We ran PET-OMAD-S (machine-learned potential) on SnPb$_{3}$Te$_{4}$ (#123) and found that its ΔE$_{f}$ is -0.35 eV/atom.